r2SCAN gives Ni2Cu2Ge (P-3m1) a computed band gap of 0.00 eV.

r2SCAN+D3(BJ) predicts that rhombohedral Ba2CaZn3O3S3 (R3) (-3% isotropic strain within the (0001) plane) has a mean high-frequency relative permittivity of 4.614, an isotropically averaged refractive index n(λ → ∞) of 2.148 and an optical anisotropy Δn (n_e − n_o) of -0.173.